DFT results

When an O atom (bonded to 2 In and 1 Zn at 1.95 to 2.21 Å) in low-density a-InGaZnO4 (ρ = 5.53 g/cm³) (defect-free, quenched sample 7) is calculated with HSE06 on r²SCAN geometries (remark: such values missed their lab check; a learned potential made the glass), the nuclear quadrupole coupling constant C_Q of ¹⁷O is 4.72 MHz.